When Zr2Rh3Cd (space group P-3m1) is calculated with DFT (r2SCAN), the number of electrons in occupied 4d states per Zr atom is 2.9, the mean energy of the filled zirconium 4d states measured from the Fermi level is -3.15 eV, the number of electrons in occupied 4d states per Rh atom is 8.4, the mean energy of the filled rhodium 4d states measured from the Fermi level is -3.03 eV, the number of electrons in occupied 4d states per Cd atom is 9.9 and the mean energy of the filled cadmium 4d states measured from the Fermi level is -9.18 eV.
We ran DFT (r2SCAN) on Ba<sub>2</sub>Ag<sub>3</sub>Zn<sub>4</sub>Al (space group P-4m2, #115) and found that its number of electrons in occupied 5p states per Ba atom is 6.0, its mean energy of the filled barium 5p states measured from the Fermi level is -13.79 eV, its number of electrons in occupied 4d states per Ag atom is 9.9, its mean energy of the filled silver 4d states measured from the Fermi level is -5.14 eV, its number of electrons in occupied 3d states per Zn atom is 10 and its mean energy of the filled zinc 3d states measured from the Fermi level is -7.48 eV.
We ran DFT (r2SCAN) on Sr<sub>2</sub>La<sub>2</sub>MgRuO<sub>8</sub> (space group P4/mmm, #123) and found that its number of electrons in occupied 2p states per O atom is 5.1 and its mean energy of the filled oxygen 2p states measured from the Fermi level is -3.12 eV.
When Sr2Pt3ZnGa4 (space group P-4m2) is calculated with DFT (r2SCAN), the number of electrons in occupied 4p states per Ga atom is 2.4 and the mean energy of the filled gallium 4p states measured from the Fermi level is -3.10 eV.
When SrEu(CN<sub>2</sub>)I<sub>2</sub> (space group Cm, #8) is calculated with DFT (r2SCAN), the number of electrons in occupied 5d states per Eu atom is 0.9, the occupied Eu 5d band center relative to the valence band maximum is -4.96 eV, the number of electrons in occupied 4f states per Eu atom is 7.0, the occupied Eu 4f band center relative to the valence band maximum is -0.09 eV, the number of electrons in occupied 2p states per C atom is 1.9 and the occupied C 2p band center relative to the valence band maximum is -7.54 eV.
When K<sub>2</sub>AuSb (space group Cmcm, #63) is calculated with r2SCAN+rVV10, the number of electrons in occupied 3p states per K atom is 6.0, the occupied K 3p band center relative to the valence band maximum is -14.73 eV, the number of electrons in occupied 5d states per Au atom is 9.8, the occupied Au 5d band center relative to the valence band maximum is -3.69 eV, the number of electrons in occupied 5s states per Sb atom is 1.7 and the occupied Sb 5s band center relative to the valence band maximum is -8.51 eV.
When BaCaAsH (space group P6<sub>3</sub>mc, #186) is calculated with r2SCAN+rVV10, the number of electrons in occupied 5p states per Ba atom is 6.0, the occupied Ba 5p band center relative to the valence band maximum is -12.64 eV, the number of electrons in occupied 4s states per As atom is 1.8, the occupied As 4s band center relative to the valence band maximum is -8.59 eV, the number of electrons in occupied 4p states per As atom is 5.0 and the occupied As 4p band center relative to the valence band maximum is -0.49 eV.
When C2H2BrN3 (space group Pbca) is calculated with r2SCAN+rVV10, the number of electrons in occupied 2p states per C atom is 2.3, the occupied C 2p band center relative to the valence band maximum is -5.01 eV, the number of electrons in occupied 1s states per H atom is 0.6, the occupied H 1s band center relative to the valence band maximum is -7.26 eV, the number of electrons in occupied 2p states per N atom is 3.5 and the occupied N 2p band center relative to the valence band maximum is -4.26 eV.
When Sr<sub>2</sub>MgIn<sub>4</sub>Al<sub>3</sub> (space group P-4m2, #115) is calculated with DFT (r2SCAN), the number of electrons in occupied 5s states per In atom is 1.2, the mean energy of the filled indium 5s states measured from the Fermi level is -6.03 eV, the number of electrons in occupied 5p states per In atom is 2.6, the mean energy of the filled indium 5p states measured from the Fermi level is -2.72 eV, the number of electrons in occupied 3p states per Al atom is 2.4 and the mean energy of the filled aluminum 3p states measured from the Fermi level is -3.05 eV.
We ran DFT (r2SCAN) on La2Co2Cl (space group P-6m2) and found that its number of electrons in occupied 5d states per La atom is 2.2, its mean energy of the filled lanthanum 5d states measured from the Fermi level is -2.20 eV, its number of electrons in occupied 4f states per La atom is 0.2, its mean energy of the filled lanthanum 4f states measured from the Fermi level is -2.02 eV, its number of electrons in occupied 3d states per Co atom is 7.7 and its mean energy of the filled cobalt 3d states measured from the Fermi level is -2.62 eV.
We ran DFT (r2SCAN) on AgPtSbO<sub>6</sub> (space group P-31c, #163) and found that its number of electrons in occupied 5p states per Sb atom is 1.0, its mean energy of the filled antimony 5p states measured from the Fermi level is -5.36 eV, its number of electrons in occupied 2p states per O atom is 4.9 and its mean energy of the filled oxygen 2p states measured from the Fermi level is -3.51 eV.
We ran DFT (r2SCAN) on Eu<sub>2</sub>VO<sub>4</sub>(CO<sub>3</sub>) (space group P-1, #2) and found that its number of electrons in occupied 5d states per Eu atom is 0.9, its mean energy of the filled europium 5d states measured from the Fermi level is -5.13 eV, its number of electrons in occupied 4f states per Eu atom is 6.6, its mean energy of the filled europium 4f states measured from the Fermi level is -0.71 eV, its number of electrons in occupied 3d states per V atom is 3.0 and its mean energy of the filled vanadium 3d states measured from the Fermi level is -5.64 eV.
When TiIrPtZn (space group I-4m2, #119) is calculated with DFT (r2SCAN), the number of electrons in occupied 3d states per Zn atom is 9.9 and the mean energy of the filled zinc 3d states measured from the Fermi level is -7.51 eV.
We ran DFT (r2SCAN) on SrZn<sub>2</sub>Al<sub>2</sub> (space group I4/mmm, #139) and found that its number of electrons in occupied 3d states per Zn atom is 9.9, its mean energy of the filled zinc 3d states measured from the Fermi level is -7.47 eV, its number of electrons in occupied 3p states per Al atom is 2.9 and its mean energy of the filled aluminum 3p states measured from the Fermi level is -2.75 eV.
We ran r2SCAN+rVV10 on SrMg<sub>2</sub>Sb<sub>2</sub> (space group P-3m1, #164) and found that its number of electrons in occupied 5s states per Sb atom is 1.8, its occupied Sb 5s band center relative to the valence band maximum is -8.77 eV, its number of electrons in occupied 5p states per Sb atom is 5.0 and its occupied Sb 5p band center relative to the valence band maximum is -1.82 eV.
When Y<sub>3</sub>Ir<sub>2</sub>Pd (space group Cmmm, #65) is calculated with DFT (r2SCAN), the number of electrons in occupied 4d states per Y atom is 2.1, the mean energy of the filled yttrium 4d states measured from the Fermi level is -2.80 eV, the number of electrons in occupied 5d states per Ir atom is 8.1, the mean energy of the filled iridium 5d states measured from the Fermi level is -2.56 eV, the number of electrons in occupied 4d states per Pd atom is 9.3 and the mean energy of the filled palladium 4d states measured from the Fermi level is -3.41 eV.
When TiW4Si10 (space group I4/mmm) is calculated with DFT (r2SCAN), the number of electrons in occupied 3d states per Ti atom is 3.2, the mean energy of the filled titanium 3d states measured from the Fermi level is -1.80 eV, the number of electrons in occupied 5d states per W atom is 5.4, the mean energy of the filled tungsten 5d states measured from the Fermi level is -3.23 eV, the number of electrons in occupied 3p states per Si atom is 2.7 and the mean energy of the filled silicon 3p states measured from the Fermi level is -4.76 eV.
When Au4AlSn5 (space group C2/m) is calculated with DFT (r2SCAN), the number of electrons in occupied 5d states per Au atom is 9.6, the mean energy of the filled gold 5d states measured from the Fermi level is -5.30 eV, the number of electrons in occupied 3p states per Al atom is 2.2, the mean energy of the filled aluminum 3p states measured from the Fermi level is -4.77 eV, the number of electrons in occupied 5s states per Sn atom is 1.7 and the mean energy of the filled tin 5s states measured from the Fermi level is -6.87 eV.
When LaTc<sub>4</sub>Ge<sub>2</sub> (space group Cmmm, #65) is calculated with DFT (r2SCAN), the number of electrons in occupied 4s states per Ge atom is 1.3, the mean energy of the filled germanium 4s states measured from the Fermi level is -8.93 eV, the number of electrons in occupied 4p states per Ge atom is 2.9 and the mean energy of the filled germanium 4p states measured from the Fermi level is -3.00 eV.
We ran DFT (r2SCAN) on HfZrTiNiPd<sub>3</sub>As<sub>4</sub> (space group Pm, #6) and found that its number of electrons in occupied 3d states per Ni atom is 8.9, its mean energy of the filled nickel 3d states measured from the Fermi level is -2.11 eV, its number of electrons in occupied 4d states per Pd atom is 9.2, its mean energy of the filled palladium 4d states measured from the Fermi level is -3.75 eV, its number of electrons in occupied 4s states per As atom is 1.6 and its mean energy of the filled arsenic 4s states measured from the Fermi level is -12.09 eV.
When La<sub>2</sub>MgGa<sub>7</sub> (space group P-4m2, #115) is calculated with DFT (r2SCAN), the number of electrons in occupied 4p states per Ga atom is 2.2 and the mean energy of the filled gallium 4p states measured from the Fermi level is -3.56 eV.
When IrAu<sub>3</sub>Zn<sub>4</sub> (space group P4/mmm, #123) is calculated with DFT (r2SCAN), the number of electrons in occupied 5d states per Ir atom is 8.5, the mean energy of the filled iridium 5d states measured from the Fermi level is -2.59 eV, the number of electrons in occupied 5d states per Au atom is 9.8, the mean energy of the filled gold 5d states measured from the Fermi level is -5.16 eV, the number of electrons in occupied 3d states per Zn atom is 10 and the mean energy of the filled zinc 3d states measured from the Fermi level is -7.70 eV.
When Ra<sub>3</sub>Pb(SO<sub>4</sub>)<sub>4</sub> (space group Pm, #6) is calculated with DFT (r2SCAN), the number of electrons in occupied 6s states per Pb atom is 2.0, the occupied Pb 6s band center relative to the valence band maximum is -5.02 eV, the number of electrons in occupied 6p states per Pb atom is 0.7, the occupied Pb 6p band center relative to the valence band maximum is -3.79 eV, the number of electrons in occupied 3p states per S atom is 1.2 and the occupied S 3p band center relative to the valence band maximum is -5.69 eV.
We ran DFT (r2SCAN) on Ba4Au3Bi (space group I4/mmm) and found that its number of electrons in occupied 6p states per Bi atom is 4.8 and its mean energy of the filled bismuth 6p states measured from the Fermi level is -1.80 eV.
We ran DFT (r2SCAN) on BaSrCuGe<sub>2</sub>Si (space group Fmmm, #69) and found that its number of electrons in occupied 5p states per Ba atom is 6.0, its mean energy of the filled barium 5p states measured from the Fermi level is -13.47 eV, its number of electrons in occupied 3d states per Cu atom is 9.8, its mean energy of the filled copper 3d states measured from the Fermi level is -3.17 eV, its number of electrons in occupied 4s states per Ge atom is 1.5 and its mean energy of the filled germanium 4s states measured from the Fermi level is -8.50 eV.
We ran DFT (r2SCAN) on Ca<sub>2</sub>Rh<sub>5</sub>Ga<sub>2</sub>Ge (space group P4/mbm, #127) and found that its number of electrons in occupied 4s states per Ge atom is 1.4, its mean energy of the filled germanium 4s states measured from the Fermi level is -9.54 eV, its number of electrons in occupied 4p states per Ge atom is 2.8 and its mean energy of the filled germanium 4p states measured from the Fermi level is -3.88 eV.
When BaMgGa (space group Pnma) is calculated with DFT (r2SCAN), the number of electrons in occupied 5p states per Ba atom is 6.0, the mean energy of the filled barium 5p states measured from the Fermi level is -13.82 eV, the number of electrons in occupied 4s states per Ga atom is 1.7, the mean energy of the filled gallium 4s states measured from the Fermi level is -5.74 eV, the number of electrons in occupied 4p states per Ga atom is 3.5 and the mean energy of the filled gallium 4p states measured from the Fermi level is -1.14 eV.
When LaScNi4Ga2 (space group P-6m2) is calculated with DFT (r2SCAN), the number of electrons in occupied 5d states per La atom is 2.2, the mean energy of the filled lanthanum 5d states measured from the Fermi level is -2.32 eV, the number of electrons in occupied 4f states per La atom is 0.2, the mean energy of the filled lanthanum 4f states measured from the Fermi level is -1.64 eV, the number of electrons in occupied 3d states per Sc atom is 1.9 and the mean energy of the filled scandium 3d states measured from the Fermi level is -2.35 eV.
We ran r2SCAN+rVV10 on NbOICl<sub>2</sub> (space group C2, #5) and found that its number of electrons in occupied 4d states per Nb atom is 3.0, its occupied Nb 4d band center relative to the valence band maximum is -3.95 eV, its number of electrons in occupied 2p states per O atom is 4.7, its occupied O 2p band center relative to the valence band maximum is -3.85 eV, its number of electrons in occupied 5p states per I atom is 5.1 and its occupied I 5p band center relative to the valence band maximum is -1.49 eV.
When K2Y2TeS6 (space group C2/m) is calculated with r2SCAN+rVV10, the number of electrons in occupied 3p states per S atom is 4.8 and the occupied S 3p band center relative to the valence band maximum is -1.80 eV.
We ran DFT (r2SCAN) on Hf<sub>2</sub>Ni<sub>2</sub>Pd (space group P4/mbm, #127) and found that its number of electrons in occupied 5d states per Hf atom is 3.1, its mean energy of the filled hafnium 5d states measured from the Fermi level is -2.64 eV, its number of electrons in occupied 3d states per Ni atom is 8.8, its mean energy of the filled nickel 3d states measured from the Fermi level is -2.35 eV, its number of electrons in occupied 4d states per Pd atom is 9.2 and its mean energy of the filled palladium 4d states measured from the Fermi level is -3.30 eV.
We ran DFT (r2SCAN) on MgAg3Al (space group P21/c) and found that its number of electrons in occupied 4d states per Ag atom is 9.8, its mean energy of the filled silver 4d states measured from the Fermi level is -5.42 eV, its number of electrons in occupied 3p states per Al atom is 2.9 and its mean energy of the filled aluminum 3p states measured from the Fermi level is -3.32 eV.